Computed values

CuNiSiSr(11-20) surface in R3m, film thickness 6.1 Å
functional: HSE
computed band gap: 0.0 eV

MgHgZn2Te4 in P3m1, (11-20) surface, 11.0 Å film
functional: r²SCAN
computed band gap: 1.7 eV